First-principles data

According to r2SCAN ΔSCF on r2SCAN+rVV10 geometries, a surface Al atom (bonded to 6 Ni and 4 Al, and to F of the adsorbate; 0.1 Å above the adsorbate-free surface's top heavy atom; Al-Ni 2.46 to 2.62 Å, Al-Al 2.88 to 3.01 Å, Al-adsorbate F 1.70 Å; one of 2 alike) beside reacted SF6 (split into F3S (on Ni) and 3 × F (on Al)) on bare, unpassivated (110) NiAl (surface concentration Γ = 1.08 nm⁻²) (remark: its lab check passed, but had no case like this; its calibration, in a metal, may not carry over; other products may be lower) has a binding energy of the Al 2p3/2 photoemission line (zero at the Fermi level, calibrated using one measured line) of 72.77 eV.